Computed values

At the HISS+SOC level, Mg2SiSn (I4/mmm) shows a V/N of 20.3 Å³ per atom.
At the PBEsol level, Al₃B₂As₅ (Imm2, orthorhombic) shows a bulk modulus K of 90 GPa.
At the WC level, Sc2Ru3Sn (Cmmm) shows a density of states within about 0.2 eV of the Fermi energy of 0.717 states/eV per atom.
According to PET-OMat-S (machine-learned potential), FeNbHf (Imma, orthorhombic) has a ΔHf of -0.14 eV/atom.
At the PET-OMAD-S (machine-learned potential) level, La4N2Se3 (C2/c) shows a V/N of 24.9 Å³ per atom.
According to PET-OMat-S (machine-learned potential), ordered Ta₂W₀.₅Mo₀.₅ (Amm2, orthorhombic) has a V/N of 17.4 Å³ per atom.
At the HSEsol level, MnSrCs₂I₂Br₄ (I4/mmm, tetragonal) shows a magnetic moment per atom of 0.50 μ_B/atom.
At the MS0 level, ordered Mg₀.₅Cd₀.₂₅Zn₀.₂₅Te (R3m, rhombohedral) shows a V/N of 32.8 Å³ per atom.
At the r2SCAN level, CoB (Pnma, orthorhombic) (-1.5% biaxial strain in the (010) plane) shows a min. optical phonon freq. at Γ (imag. as negative) of 204.6 cm^-1.
According to r2SCAN, Ru₃V₂ (I4/mmm, tetragonal) has a unit-cell edge length a of 2.983 Å, a unit-cell parameter c of 15.26 Å, a ρ of 9.913 g cm⁻³ and an average nearest-neighbor distance of 2.498 Å.
At the r2SCAN level, Ga₃Co₂Mn (P4/mmm, tetragonal) (-3.6% biaxial strain in the (110) plane, other dimensions held) shows an average nearest-neighbor distance of 2.416 Å, a shortest center-to-vertex distance in the Mn coordination polyhedron of 2.538 Å and a longest center-to-vertex distance in the Mn coordination polyhedron of 2.739 Å.
According to HSE06, HgF2 (Fm-3m) has a computed energy band gap of 2.88 eV.
At the SevenNet-l3i5+D3(BJ) (machine-learned potential) level, SrZn2F6 (C2/m) (+1.2% biaxial strain in the (001) plane) shows a V/N of 15.2 Å³ per atom.
According to RS-DDH, Mg2Cd2Te3S (Pm) has a computed energy band gap of 2.58 eV.
According to AM05, HfGeO₄ (Pmn2₁, orthorhombic) (on the lattice of HfZrO4) has a computed minimum vertical band gap of 1.528 eV.
According to HSE06, Al₂NP (Pmn2₁, orthorhombic) (at 12 GPa) has a computed energy band gap of 0.90 eV.